DFT (PBEsol) gives orthorhombic PdSn (Pnma) (ε_biax = -0.5% in the (010) plane) a maximum first-shell bond length around tin of 2.797 Å and a lattice strain perpendicular to the (010) planes of 0.699 %. DFT (LDA) gives monoclinic Ba3Sn2As4 (P2_1/c) (+1.2% [001] uniaxial strain) a maximum first-shell bond length around tin of 2.793 Å and a mean strain normal to the load axis of -0.361 %. DFT (r2SCAN) predicts that monoclinic SnGe3Se4 (C2/m) (ε_biax = +0.5% in the (001) plane) has a maximum first-shell bond length around tin of 2.957 Å and a lattice strain perpendicular to the (001) planes of -0.279 %. DFT (r2SCAN) gives orthorhombic Sn2CSi5 (Cmm2) (external pressure of 2 GPa) a maximum first-shell bond length around tin of 2.529 Å and a volume change of -2.096 %. DFT (PBE) gives monoclinic Ni3Cu3Sn2 (Pm) (ε_biax = +3% in the (001) plane) a maximum first-shell bond length around tin of 2.847 Å and a lattice strain perpendicular to the (001) planes of -2.732 %. DFT (PBEsol) predicts that orthorhombic SnGe (Pmma) (-0.8% [100] uniaxial strain) has a maximum first-shell bond length around tin of 2.776 Å and a mean strain normal to the load axis of 0.230 %. DFT (PBEsol) gives monoclinic SnGeSb4Te8 (Cm) (ε_biax = +2.4% in the (001) plane) a maximum first-shell bond length around tin of 3.413 Å and a lattice strain perpendicular to the (001) planes of -1.511 %. PBE+D3(BJ) gives monoclinic SnPtS4 (P2/m) (external pressure of 1 GPa) a maximum first-shell bond length around tin of 2.576 Å and a volume change of -2.872 %. PBE+D3(BJ) gives monoclinic NbSnS2Se2 (P2/m) (ε_biax = -2.4% in the (100) plane) a maximum first-shell bond length around tin of 2.714 Å and a lattice strain perpendicular to the (100) planes of 1.718 %. rev-vdW-DF2 gives orthorhombic CdSnSbBi (Pmm2) (ε_biax = -1% in the (100) plane) a maximum first-shell bond length around tin of 3.620 Å and a lattice strain perpendicular to the (100) planes of 1.303 %. DFT (PBEsol) gives monoclinic In3AuSn (Cm) (ε_biax = -1.2% in the (001) plane) a maximum first-shell bond length around tin of 3.455 Å and a lattice strain perpendicular to the (001) planes of 1.579 %. rev-vdW-DF2 gives SnGeSe2 (Pmc21) (-1% uniaxial strain along [100]) a maximum first-shell bond length around tin of 2.849 Å and a mean strain normal to the load axis of 0.439 %. DFT (PBEsol) predicts that orthorhombic Ni2AuSn (Cmcm) has a maximum first-shell bond length around tin of 3.046 Å. rev-vdW-DF2 predicts that orthorhombic SnPbSeTe (Pmn2_1) (external pressure of 6 GPa) has a maximum first-shell bond length around tin of 2.848 Å and a volume change of -13.10 %. DFT (PBEsol) gives BaSnO3 (Imma) a maximum first-shell bond length around tin of 2.066 Å. DFT (PBEsol) gives SnGeN2 (Ima2) (+1.5% biaxial strain in the (001) plane) a maximum first-shell bond length around tin of 2.264 Å and a lattice strain perpendicular to the (001) planes of -0.668 %. DFT (PBEsol) gives orthorhombic VSn2 (Fddd) (+1.6% [010] uniaxial strain) a maximum first-shell bond length around tin of 3.536 Å and a mean strain normal to the load axis of -0.434 %. r2SCAN+D3(BJ) predicts that TiSnSe4 (P2/m) (-1% biaxial strain in the (100) plane) has a maximum first-shell bond length around tin of 2.720 Å and a lattice strain perpendicular to the (100) planes of 1.302 %. DFT (PBE) predicts that monoclinic SnSi5Ge6 (Cm) (+2.4% [100] uniaxial strain) has a maximum first-shell bond length around tin of 2.677 Å and a mean strain normal to the load axis of -0.370 %. PBE+D3(BJ) predicts that monoclinic HfSnS2Se2 (P2/m) (ε_biax = +1.5% in the (100) plane) has a maximum first-shell bond length around tin of 2.750 Å and a lattice strain perpendicular to the (100) planes of -1.278 %. DFT (PBEsol) predicts that orthorhombic SnGe7 (Amm2) (+1% [100] uniaxial strain) has a maximum first-shell bond length around tin of 2.599 Å and a mean strain normal to the load axis of -0.236 %. DFT (PBE) predicts that orthorhombic SnSiO4 (Cmmm) has a maximum first-shell bond length around tin of 2.103 Å. DFT (r2SCAN) predicts that orthorhombic SnGe9 (Imm2) (ε_biax = -1% in the (100) plane) has a maximum first-shell bond length around tin of 2.614 Å and a lattice strain perpendicular to the (100) planes of 0.454 %. DFT (PBE) predicts that orthorhombic Hf3SnO8 (Amm2) (-0.75% [001] uniaxial strain) has a maximum first-shell bond length around tin of 2.083 Å and a mean strain normal to the load axis of 0.083 %.